Computed values

r2SCAN run on Ca₂Bi₄Ti₅O₁₈ (space group #41) finished: Vzz at the Ca nucleus = 1.77 ×10²¹ V/m², electric field gradient asymmetry η at the calcium nucleus = 0.63, magnitude of the Ca quadrupole coupling constant = 1.74 MHz, position of the highest-frequency peak in the calcium NQR spectrum = 0.358 MHz
r2SCAN+rVV10 run on CsSnBrCl2 (space group I4/mcm) finished: Vzz at the Cs nucleus = -3.10 ×10²¹ V/m², electric field gradient asymmetry η at the cesium nucleus = 0.00, magnitude of the Cs quadrupole coupling constant = 0.257 MHz, position of the highest-frequency peak in the cesium NQR spectrum = 0.055 MHz, Vzz at the Sn nucleus = -1.47 ×10²¹ V/m², electric field gradient asymmetry η at the tin nucleus = 0.00
r2SCAN + SOC run on ReO3-type tungsten trioxide finished: ΔSO = 0.020 eV, spin splitting of the valence band = 0.00 meV, valence-band spin-splitting coefficient α = 0.00 eV Å, spin-orbit split-off energy of the conduction band = 0.57 eV, conduction-band spin splitting = 0.00 meV
r2SCAN+rVV10 run on U₂O₂IBr (space group #99) finished: separation of the two highest valence bands in the VBM spin channel = 0.02 eV